Calculated properties

According to r2SCAN, one N atom replacing one O atom in a-InGaZnO4 (O site with Ga–O = 1.89 Å, Zn–O = 1.95 Å and In–O = 2.12 Å before defect formation) (remark: a learned potential made the glass; not checked against measurements, and a related check on crystals missed; the RPA puts such levels lower in energy; one site in one model; includes a lasting rearrangement of the glass) has an E_c − ε(+/−) of 0.72 eV.